Within DFT (PBEsol), a (100)-oriented film of AsCdCs (around 9 Å in thickness, indices relative to the ordered structure's axes) is found to have an ionization potential (IP) of 2.90 eV.
Within r2SCAN+D3(BJ), an isolated sheet of trigonal At<sub>2</sub>CLu<sub>2</sub> (No. 164) (N = 2 layers) is found to have an ionization potential (IP) of 4.37 eV.